Formula & Symmetry & Theory & Remark & Result \\
\hline
Y6Pd13Al4 & Im-3m & r²SCAN & - & small-sphere absorption in water over the 400–700 nm range 19 μm²/μm³; small-sphere absorption in water over the 700–1350 nm range 5.7 μm²/μm³ \\
Ce2Ir3Si5 & Ibam & r²SCAN & - & PDOS(EF) of cerium 5d orbitals per eV per atom of Ce 0.29; PDOS(EF) of cerium 4f orbitals per eV per atom of Ce 1.72; PDOS(EF) of iridium 5d orbitals per eV per atom of Ir 0.21; PDOS(EF) of silicon 3p orbitals per eV per atom of Si 0.15 \\
KAg2TaSe4 & Ama2 & r2SCAN+rVV10 & - & average volume of potassium atoms by Bader partitioning 25.4 Å³; average volume of silver atoms by Bader partitioning 22.8 Å³; average volume of tantalum atoms by Bader partitioning 15.2 Å³; average volume of selenium atoms by Bader partitioning 36.7 Å³ \\
Cu3POSe3 & Cm & r²SCAN & - & stiffness coefficient c46 -8.7 GPa \\
Sr2VS4 & P21/m & r2SCAN+rVV10 & Some of its fitted couplings may be false, so none of these values can be relied on & Curie–Weiss temperature -11 K \\
CuSn(NH3)2(OH)6 & P-1 & r2SCAN+rVV10 shifted to the HSE06 gap & - & n(0) 1.64; ε_inf 2.69; refractive index n (λ = 589 nm) 1.66; double refraction at long wavelengths 0.049; birefringence at a wavelength of 589 nm 0.055; Abbe number (νd) 56 \\
Y8CN3S4 & R-3m & r²SCAN & - & average QTAIM charge of Y 1.83 e; average QTAIM charge of C -2.36 e; average QTAIM charge of N -2.04 e; average QTAIM charge of S -1.53 e \\
C11H21AlO6 & P-1 & r2SCAN+rVV10 & - & electron effective mass mn* (density of states) 11 m_e; electron effective density of states (Nc) at room temperature 8.6e+20 per cm³; energy separation between the two lowest conduction bands 0.00 eV; mh* 11 m_e; density of states effective mass of holes 9.5 m_e; valence band effective density of states Nv at room temperature 7.4e+20 per cm³ \\